Computed values

formula	symmetry	functional	average QTAIM charge of Y [e]	average QTAIM charge of Ir [e]	average QTAIM charge of Pd [e]
Y4IrPd3	Pmm2	r²SCAN	1.66	-2.01	-1.54